Q: What does PET-OMat-S+D3(BJ) (machine-learned potential) give for chalcopyrite CuInSe2 (I-42d)?
A: The formation energy from the elements is -0.4 eV atom⁻¹.
In experiments on CuInSe2 (I-42d), the formation enthalpy is -200 kJ/mol.

Task: estimate the PBE+D3(BJ) result for WMoSe4 (No. 9).
Answer: formation energy from the elements -0.6 eV atom⁻¹